Q: What does RPA@r2SCAN give for Pb2BO3Br in P321?
A: The formation energy is -1.79 eV per atom.

Task: estimate the DFT (r2SCAN) result for RhBa4P in C2/m, monoclinic.
Answer: formation energy -0.62 eV per atom

Task: estimate the r2SCAN+D4 result for Ag2SbGaSe4 in Aem2, orthorhombic (remark: doubtful: it includes the strain energy of another functional's geometry).
Answer: formation energy -0.24 eV per atom

Q: What does SOGGA give for Ni2Co2Fe3Mn3 in P4mm, tetragonal (remark: doubtful: it includes the strain energy of another functional's geometry)?
A: The formation energy is 0.02 eV per atom.

Task: estimate the SevenNet-l3i5 (machine-learned potential) result for Hf2TiCrN4 in Pmm2.
Answer: formation energy -1.40 eV per atom

Q: What does DFT (r2SCAN) give for PdCo3Fe in P-1, triclinic (P-1 site ordering, fraction of unlike pairs = 62%) (remark: doubtful: it includes the strain energy of another functional's geometry)?
A: The formation energy is 0.02 eV per atom.

Q: What does GAM give for NiLu2O4 in Fmmm, orthorhombic?
A: The formation energy is -2.01 eV per atom.

Task: estimate the PET-OMat-S (machine-learned potential) result for Mo2NbHfN4 in P-3m1, trigonal (P-3m1 site ordering, fraction of unlike pairs = 33%).
Answer: formation energy -0.79 eV per atom